DFT results

The (0001) surface plane of rhombohedral Pt₆Y₂P in R-3m, No. 166 (11.3-Å-thick slab) was studied in DFT-PBEsol, where its E_vac − EF equals 4.8 eV.

Within DFT-PBEsol, the (100) surface plane of tetragonal Al₂Mo₂Ti in P4/mbm, No. 127 (10.1-Å-thick slab) is found to have an E_vac − EF of 4.3 eV.

Within DFT-PBEsol, the (110) surface plane of orthorhombic Co₇Rh₃ in Amm2, No. 38 (7.8-Å-thick slab) is found to have an E_vac − EF of 4.7 eV.

Within DFT (LDA), a (010) film of Al₅Fe₆Mn (around 12 Å thick, {110} surface in the parent cubic setting, substitutional Sn on the outermost Al sites) is found to have an E_vac − EF of 4.2 eV.

The (100) surface plane of monoclinic Nb₃Hf₂C₂N₃ in C2/m, No. 12 (4.6-Å-thick slab) was studied in DFT-PBEsol, where its E_vac − EF equals 4.7 eV.

Within DFT (LDA), a sheet of monoclinic ordered AgBr₀.₅Cl₁.₅ in Pm, No. 6 (thickness 1 layer) (remark: doubtful) is found to have an E_vac − EF of 7.0 eV.

The (100) surface plane of tetragonal ZnPtSr in P4/nmm, No. 129 (4.3-Å-thick slab) was studied in DFT (r2SCAN), where its E_vac − EF equals 2.6 eV.

The (100) surface plane of tetragonal PtCo₂Mo in I-4m2, No. 119 (3.7-Å-thick slab) was studied in DFT (r2SCAN) (remark: doubtful: the run may have ended in a false, metastable or unconverged electronic or spin state), where its E_vac − EF equals 4.9 eV.

The (110) surface of LaYGa2 in P4/mmm (20.5 Å film) was studied in hybrid DFT (HSE06), where its E_vac − EF equals 3.2 eV.

Within r²SCAN+rVV10, the (010) surface plane of orthorhombic TiNb₂HfO₈ in Imm2, No. 44 (10.1-Å-thick slab) (remark: doubtful: a label or description may not fit the structure that was computed) is found to have an E_vac − EF of 4.2 eV.

Within DFT (r2SCAN), the (010) surface plane of monoclinic NiHf₂P in P2₁/m, No. 11 (5.3-Å-thick slab) is found to have an E_vac − EF of 3.6 eV.

The (110) surface of Hf2Ru in P4/mmm (9.1 Å film) was studied in DFT (LDA), where its E_vac − EF equals 3.9 eV.